Calculated properties

Crystal & Space group & Functional & Magnetic moment [μB per atom] \\
\hline
ZnGaPS & Pmm2, No. 25 & r2SCAN & 0.00 \\